DFT results

We ran HSE on a complex of a Mg-on-B substitution and the H interstitial in BN (boron nitride) [F-43m, #216] (charge +1, spin 1/2, about Cs symmetry, nucleus: B with 4 N at 1.52 to 1.57 Å, 1.52 Å from the atom with the most spin) (remark: probably depends on the cell's size) and found that its ¹¹B quadrupolar coupling constant C_Q is 0.32 MHz, its asymmetry parameter of the electric-field-gradient (EFG) tensor is 0.68, its N↑ − N↓ in the atom's Voronoi cell is -0.005 electrons, its spin-up minus spin-down s occupation in the atom's PAW sphere is -0.003 electrons and its local p-channel spin population (PAW-sphere projection) is -0.006 electrons.